Simulation summary

According to DFT (r2SCAN), AlGaSb$_{2}$O$_{8}$ (space group P2) has an energy relative to the composition-weighted average of GaSbO$_{4}$ and AlSbO$_{4}$ in their Pnc2 forms of 0.758 meV atom⁻¹.